Ni<sub>2</sub>As<sub>2</sub>S<sub>3</sub>Se<sub>3</sub> (R3, #146)
functional: r2SCAN+rVV10
density of electronic states g(E) within roughly 0.2 eV on either side of the Fermi level: 0.714 states/eV per atom